SevenNet-l3i5 (machine-learned potential) run on tetragonal In2Mg4N (I4_1/amd), neutral Mg vacancy defect (Vac_Mg) (11-fold site), relative to the pure elements, supercell of 28 atoms finished: formation enthalpy = 0.95 eV
PET-OMat-S (machine-learned potential) run on tetragonal Cu2O2ScSe2Y (P4mm), neutral Se vacancy defect (Vac_Se) (site 1 of 2), relative to the pure elements, supercell of 32 atoms finished: formation enthalpy = 1.99 eV
DFT-LDA run on tetragonal MoO10TiV2 (P4), neutral Cu in an interstitial position (Cu_i), relative to the pure elements, supercell of 28 atoms (remark: doubtful: it includes the strain energy of another functional's geometry) finished: formation enthalpy = 0.24 eV
SOGGA run on Mo2V2S7Te (P3m1), neutral Mo vacancy (6-fold site), 36-atom cell, from the pure elements (remark: doubtful: it includes the strain energy of another functional's geometry) finished: formation enthalpy = 6.69 eV
HSE06 hybrid DFT run on orthorhombic AlMg5Sc6 (Cmmm), neutral Sc vacancy defect (Vac_Sc) (next to 1 Al, 7 Mg and 6 Sc), relative to the pure elements, supercell of 36 atoms (remark: doubtful: it includes the strain energy of another functional's geometry) finished: formation enthalpy = 1.55 eV
r²SCAN+SOC run on hexagonal Al5Ba4CaSn (P-6m2), neutral Ba vacancy defect (Vac_Ba) (14-fold site), relative to the pure elements, supercell of 33 atoms (remark: doubtful: it includes the strain energy of another functional's geometry) finished: formation enthalpy = 1.75 eV
HSE06 hybrid DFT run on Ba3Pt7Cu2 (R-3m), neutral Cu vacancy, 36-atom cell, from the pure elements (remark: doubtful: it includes the strain energy of another functional's geometry) finished: formation enthalpy = 0.84 eV
DFT-LDA run on monoclinic Cd2MgTe3 (P2_1), neutral Cd vacancy defect (Vac_Cd) (site 1 of 2), relative to the pure elements, supercell of 24 atoms (remark: doubtful: it includes the strain energy of another functional's geometry) finished: formation enthalpy = 2.89 eV
GAM run on SrAlVO5 (C2/c), neutral V-on-Sr antisite, 32-atom cell, from the pure elements (remark: doubtful: it includes the strain energy of another functional's geometry) finished: formation enthalpy = 3.46 eV
HSE06 hybrid DFT run on rhombohedral AlAs4Ga7P4 (R3m), neutral Ga on the P site (Ga_P) (site 4 of 4), relative to the pure elements, supercell of 48 atoms (remark: doubtful: it includes the strain energy of another functional's geometry) finished: formation enthalpy = 2.97 eV
r2SCAN meta-GGA run on hexagonal Au2Sn2Zn3 (P6_3/mmc), neutral Au on the Zn site (Au_Zn) (11-fold site), relative to the pure elements, supercell of 42 atoms finished: formation enthalpy = -0.50 eV
GGA-PBEsol run on tetragonal Ag2Au (I4_1/amd), neutral Ag vacancy defect (Vac_Ag) (next to 8 Ag and 4 Au), Ag-rich environment, 24 atoms per supercell (remark: doubtful: it relaxed to a cell whose proportions differ from the given one's by over 8%) finished: formation enthalpy = 0.93 eV
vdW-DF-cx run on CsCl-type OsSi, neutral Os vacancy defect (Vac_Os), Si-rich environment, 32 atoms per supercell (remark: doubtful: it includes the strain energy of another functional's geometry) finished: formation enthalpy = 1.13 eV
GGA-PBEsol run on tetragonal Cr2MoN2Nb (P4mm), neutral Nb on the Cr site (Nb_Cr) (site 2 of 2), relative to the pure elements, supercell of 24 atoms finished: formation enthalpy = 0.25 eV
r2SCAN meta-GGA run on MgSnSb (P1), neutral Mg vacancy (site 1 of 2), 24-atom cell, from the pure elements (remark: doubtful) finished: formation enthalpy = 2.11 eV
PET-MAD-S 1.6 (machine-learned potential) run on tetragonal Pt2SrZr2 (I4/mmm), neutral Sr self-interstitial (Sr_i), relative to the pure elements, supercell of 25 atoms finished: formation enthalpy = 3.17 eV